[r²SCAN+U+rVV10] Ta2MnSr3O9 [P-3m1]: density = 6.92 g/cm^3, energy relative to competing phases = -19 meV atom⁻¹
[r²SCAN+U] OsFePb2O6 [I4/m]: mean atomic volume = 12.4 Å^3/atom